Computed values

## Li2BaSi (100) surface (#59), film 7.0 angstroms in thickness
PBE results
density of states within about 0.2 eV of the Fermi level: 0.521 states/eV per atom

## epsilon-iron
revPBE results
remark: doubtful
density of states within about 0.2 eV of the Fermi level: 1.242 states/eV per atom
mean Fermi velocity: 3.627 10⁵ m/s

## Cu3Sn (0001) surface (#194), film 4.3 angstroms in thickness
LDA results
density of states within about 0.2 eV of the Fermi level: 0.514 states/eV per atom

## titanium monosilicide (TiSi) (#65), (010) facet, film 12.3 angstroms in thickness
r2SCAN results
density of states within about 0.2 eV of the Fermi level: 0.632 states/eV per atom

## Sc2SeTe2 (R-3m), sheet, 2 layers
LDA (VWN) results
density of states within about 0.2 eV of the Fermi level: 0.128 states/eV per atom

## CoNiAl2 (110) surface (#123), film 8.0 angstroms in thickness
PBEsol results
remark: doubtful
density of states within about 0.2 eV of the Fermi level: 0.623 states/eV per atom

## Ir2Cu (I4/mcm), (101) surface, 5.3 Å film
PBEsol results
density of states within about 0.2 eV of the Fermi level: 1.227 states/eV per atom

## MgRh, thin (110)-oriented layer, thickness ≈ 11 Å, Ni substituted for the outermost Rh
PBE results
remark: doubtful
density of states within about 0.2 eV of the Fermi level: 0.575 states/eV per atom

## LaRhSi3 (100) surface (#107), film 8.5 angstroms in thickness
r2SCAN results
density of states within about 0.2 eV of the Fermi level: 0.422 states/eV per atom

## hexagonal palladium silicide (10-10) surface, film 22.2 angstroms in thickness
PBEsol results
density of states within about 0.2 eV of the Fermi level: 0.207 states/eV per atom

## hcp La (P63/mmc)
PBE results
density of states within about 0.2 eV of the Fermi level: 1.859 states/eV per atom
mean Fermi velocity: 3.529 10⁵ m/s

## B1 tantalum monocarbide (001) surface, film 17.9 angstroms in thickness
RPBE results
density of states within about 0.2 eV of the Fermi level: 0.335 states/eV per atom

## Ni3Cd2Sn2 (001) surface (#12), film 9.8 angstroms in thickness
optB88-vdW results
density of states within about 0.2 eV of the Fermi level: 0.713 states/eV per atom

## alpha-molybdenum digermanide (001) surface, film 17.1 angstroms in thickness
PBEsol results
density of states within about 0.2 eV of the Fermi level: 0.308 states/eV per atom

## Ta2AsP (100) surface (#44), film 5.0 angstroms in thickness
LDA results
density of states within about 0.2 eV of the Fermi level: 0.706 states/eV per atom

## β-gold monoselenide (010) surface (#12), film 7.5 angstroms in thickness
PBEsol results
density of states within about 0.2 eV of the Fermi level: 0.476 states/eV per atom

## HfTiNbN3 (010) surface (#44), film 4.4 angstroms in thickness
vdW-DF results
density of states within about 0.2 eV of the Fermi level: 0.504 states/eV per atom

## gold (Au), thin (001)-oriented layer, thickness ≈ 12 Å, Nb substituted for the outermost Au
r2SCAN results
density of states within about 0.2 eV of the Fermi level: 1.412 states/eV per atom

## HfTi3 (100) surface (#44), film 7.5 angstroms in thickness
PBE results
density of states within about 0.2 eV of the Fermi level: 1.108 states/eV per atom

## OsPt4 (10-11) surface (#166), film 9.5 angstroms in thickness
PBEsol results
density of states within about 0.2 eV of the Fermi level: 1.274 states/eV per atom

## fcc titanium (111) surface, film 19.0 angstroms in thickness
LDA results
density of states within about 0.2 eV of the Fermi level: 1.837 states/eV per atom

## Ta2NbN3 (10-10) surface (#189), film 9.0 angstroms in thickness
optB88-vdW results
density of states within about 0.2 eV of the Fermi level: 0.501 states/eV per atom

## Ag, (11-20) film, about 7 Å thick, with In for the outermost Ag
PBE results
remark: doubtful: the k-mesh, or the interpolation on it, may be too coarse
density of states within about 0.2 eV of the Fermi level: 0.358 states/eV per atom

## Cu3Au-type Pt3Zn (111) surface, film 8.9 angstroms in thickness
PBE results
density of states within about 0.2 eV of the Fermi level: 0.951 states/eV per atom